Q: What does r2SCAN give for FrReF6 in R-3m?
A: The Re magnetic moment is 0.91 Bohr magnetons and the F magnetic moment is 0.06 Bohr magnetons.

Q: What does r2SCAN give for La2Y in R-3m?
A: The La magnetic moment is 0.13 Bohr magnetons and the Y magnetic moment is 0.39 Bohr magnetons.

Q: What does r2SCAN give for Mn3Pd4Al in I4/mmm?
A: The Pd magnetic moment is 0.10 Bohr magnetons and the Al magnetic moment is -0.04 Bohr magnetons.

Q: What does r2SCAN give for Sr5Rh in Pnma?
A: The Rh magnetic moment is 0.03 Bohr magnetons.

Task: estimate the r2SCAN result for CuAuO2 in P63/mmc.
Answer: Cu magnetic moment 0.90 Bohr magnetons, Au magnetic moment 0.04 Bohr magnetons and O magnetic moment 0.36 Bohr magnetons

Task: estimate the r2SCAN result for OsAcCaO6 in P312, No. 149.
Answer: Os magnetic moment 0.45 Bohr magnetons

Task: estimate the r²SCAN+U result for FeMn4O8 in C2/m, No. 12.
Answer: Fe magnetic moment -3.94 Bohr magnetons

Q: What does r²SCAN+U give for NpFeBaO5 in C2/c, No. 15?
A: The Fe magnetic moment is 3.31 Bohr magnetons and the Np magnetic moment is 1.12 Bohr magnetons.